Computed values

| compound | space group | case | method | remark | result |
|---|---|---|---|---|---|
| monoclinic CdZnO2 | Cm | - | r2SCAN | - | lattice constant a 11.26 Å; lattice constant b 3.371 Å; lattice constant c 5.969 Å; β of the conventional cell 99.77 ° |
| hexagonal Zr3In | P63/mmc | neutral Zr-on-In antisite (site 1 of 2), 32-atom supercell | WC | doubtful: the average over energy may be far from the value at the Fermi level itself, and can even change the other way | density of states within about 0.4 eV of the Fermi level 1.046 states/eV per atom |
| Ca3Pd2As4 | C2/m | neutral As vacancy (next to 2 As and 1 Pd), 36-atom cell | r2SCAN | - | mean outward shift of the defect site's first shell of neighbours -0.013 Å; largest shift of a host atom 0.191 Å |
| monoclinic Hg3Se2Te | Cc | Sb substitutional on Te, 1 of 6 replaced | r2SCAN | - | calculated gap between filled and empty levels 0.000 eV |
| hexagonal TiFeP(10-10) slab | P-62m | 20.4-Å-thick slab | PBEsol | - | work function 3.77 eV |
| monoclinic CrMnRu2 | C2/m | - | r2SCAN | - | density of states within about 0.4 eV of the Fermi level 0.921 states/eV per atom; spin polarisation near the Fermi level 79.96 %; largest spin moment on one atom 3.368 μB |
| monoclinic Ba2Sr2SnS5 | Cm | - | PET-OMat-S (machine-learned potential) | - | energy of formation -1.76 eV/atom |
| SnTe2 | Pa-3 | - | LDA | doubtful | density of states within about 0.4 eV of the Fermi level 0.568 states/eV per atom |
| NaGaSi | P-3m1 | Mg substituting for Na, 1 in 18 | PET-MAD-S 1.6 (machine-learned potential) | - | substitution energy 0.78 eV |
| tetragonal Tl2HSI | P4mm | - | PBEsol | - | calculated widest gap near the Fermi level 1.018 eV; calculated gap between filled and empty levels 1.018 eV |
| orthorhombic In3GaAlSb5(100) slab | Imm2 | 4.5-Å-thick slab | HSE06 | - | ionization energy 5.18 eV |
| Fe2Pd6Ag | - | (001) film, about 8 Å thick (on the ordered crystal's own axes), with Mn for the outermost Fe | PBEsol | - | net moment 1.10 μB/atom |
| tetragonal Cs4Cl3Br | I4/mmm | neutral Cs vacancy (next to 2 Br and 4 Cl), 32-atom supercell | PBEsol | - | mean outward shift of the defect site's first shell of neighbours 0.180 Å; largest shift of a host atom 0.331 Å |
| Fr2NaTlCl6 | Fm-3m | neutral Na-on-Tl antisite, 40-atom cell | r²SCAN-L | - | calculated widest gap near the Fermi level 3.045 eV |
| tetragonal CaNiGa6 | P4/mmm | neutral Ga vacancy (5-fold site), 32-atom supercell, elemental reference states | PBEsol | - | defect formation energy 0.75 eV |
| monoclinic Zr7C3N4 | Cm | - | LDA | - | density of states within about 0.4 eV of the Fermi level 0.246 states/eV per atom |
| orthorhombic BeSiN2 | Pna21 | Co substitutional on Be, 1 of 8 replaced | PBEsol | - | net spin moment of the cell 3 μB; largest spin moment on one atom 2.149 μB |
| monoclinic Cr2AgS4 | C2/m | - | r2SCAN | - | net moment 0.72 μB/atom |
| tetragonal AgCuInGaSe4 | I-4 | Hg substitutional on In, 1 of 4 replaced | r2SCAN | - | substitution energy 1.49 eV |
| delta-MoN | P63mc | Al substitutional on Mo (site 1 of 2), 1 of 16 replaced | r2SCAN | doubtful: a reported test of magnetic order or of stability may not show what is said of it | substitution energy 0.09 eV |
| TiTa2Si2 | P4/mbm | (100) surface, 9.9 Å film | optB88-vdW | doubtful: it includes the strain energy of another functional's geometry | surface energy 2.90 J/m2 |
| AgSn4Sb5 | I4/mmm | Si substituting for Sn (site 2 of 2), 1 in 20 | r2SCAN | doubtful: the cells may differ in a second way, such as a distortion that only some of them made, so their differences needn't come from the stated change | lattice constant a 4.305 Å; lattice constant c 29.94 Å; change in volume per atom -0.341 % |
| monoclinic SrAgBiSe3 | P21/m | - | PET-MAD-S 1.6 (machine-learned potential) | - | shear modulus (Hill average) 19.58 GPa; Young's modulus (Hill average) 50.50 GPa; Poisson's ratio (Hill average) 0.289; longitudinal speed of sound in a polycrystal 3.206 km/s; transverse speed of sound in a polycrystal 1.746 km/s; elastic Debye temperature 191.8 K |
| triclinic Al7P3As4 | P1 | neutral Al vacancy (site 6 of 7), 28-atom supercell | AM05 | doubtful: the moment doesn't fit the electron count, so bands are partly filled on this k-mesh | net spin moment of the cell 1.332 μB; largest spin moment on one atom 0.218 μB |